DFT results

NiRhTe4 [C2/m]
functional: r²SCAN
modulus of rigidity: 20 GPa
Young's modulus: 51 GPa

(103)-oriented SrPd₂Zn₂ surface [I4/mmm]
functional: r²SCAN
surface energy σ: 0.9 J m⁻²

CuPt-ordered GaAlAs2 [R3m], (11-20) surface
functional: the study of adsorption in HSE06+D4 (starting from r²SCAN+rVV10's structures)
O* adsorption energy ΔE_ads (hybrid DFT, HSE06+D4): 0.41 eV
S* adsorption energy ΔE_ads (hybrid DFT, HSE06+D4): -0.38 eV
E_ads(O) − E_ads(S) (HSE06+D4): 0.784 eV

Ca2NiTeO6 [P21/c]
functional: r²SCAN+U+rVV10
theoretical density: 5.23 g/cm³
energy above the convex hull of competing phases: -21 meV/atom

(111)-oriented elemental rhodium surface, slab: large
functional: the study of adsorption in HSE06 (starting from r²SCAN's structures)
CO adsorption energy (HSE06): -2.07 eV

Hf6RuMo11O48 [Cm]
functional: r²SCAN+rVV10
formation energy: -2.5 eV atom⁻¹

SrMg₄Pd₂ [P4₂/mnm]
functional: r²SCAN
theoretical density: 4.31 g/cm³
energy above the convex hull of competing phases: 5 meV/atom
E_coh per atom: 2.88 eV atom⁻¹
electronic DOS g(EF): 0.46 per eV per atom

N2SeS2O2 [C2/c], As on S's site
functional: r²SCAN+rVV10, against HSE06's band edges
acceptor transition level relative to the valence band maximum: 1.15 eV
deepest defect transition level, from the nearer of the VBM and CBM: 1.15 eV

L21 Co₂MnSb
functional: r²SCAN
formation energy: -0.2 eV atom⁻¹

Hf2TiN2 [R-3m], (01-18) surface
functional: r²SCAN
E_vac − EF: 3.0 eV

Zr3GaC [Cmcm], (021) surface
functional: PBEsol
surface energy σ: 2.1 J m⁻²

Ti₂Nb₅Mo₄ [C2/m]
functional: r²SCAN
modulus of rigidity: 35 GPa
Young's modulus: 97 GPa

Hf₂MnIr [Fm3̄m]
functional: r²SCAN
volume per atom: 16 Å3/atom

1T-SnSe2 [P-3m1]
functional: r²SCAN+rVV10
formation energy: -0.4 eV atom⁻¹
measured: formation enthalpy -0.4308 eV/atom (298 K)

La₂Cu₂In [P4/mbm]
functional: r²SCAN+rVV10
formation energy: -0.4 eV atom⁻¹

(130)-oriented Cu₂MgGeTe₃S surface [Cm], against: water
functional: band alignment (HSE06, as a correction to r²SCAN+rVV10)
CBM energy above the H⁺/H₂ level at pH 7 (HSE06): -0.08 eV
HSE06 driving force for water oxidation at pH 7: 0.05 eV
HSE06 minimum band-edge margin for overall water splitting at neutral pH: -0.08 eV